Simulation summary

## tetragonal Ru4YSi6 (I-42m, No. 121), -1.5% strain applied along the [110] axis
r2SCAN meta-GGA results
a: 6.293 Å
unit cell dimension c: 8.876 Å
crystallographic density Dx: 6.254 g cm⁻³
mean NN distance: 2.386 Å
shortest Y nearest-neighbour distance: 2.994 Å
maximum first-shell bond length around yttrium: 3.347 Å